| compound | space group | case | theory | result |
|---|---|---|---|---|
| MgPd14Sn | P4/mmm | (101) surface | RPBE | adsorption energy of H by RPBE -0.47 eV; adsorption energy of O by RPBE 1.06 eV; adsorption energy of H less that of O by RPBE -1.53 eV |
| L12 CoPd3 | - | (111) surface | RPBE | adsorption energy of H by RPBE -0.29 eV; adsorption energy of OH by RPBE 0.38 eV; adsorption energy of H less that of OH by RPBE -0.66 eV |
| HfSnO4 | P2/c | (010) surface | RPBE | adsorption energy of H by RPBE -0.54 eV |
| Pd2MnSn | Fm-3m | (110) surface, slab: large | RPBE | adsorption energy of H by RPBE -0.19 eV; adsorption energy of CO by RPBE -0.626 eV; adsorption energy of H less that of CO by RPBE 0.44 eV |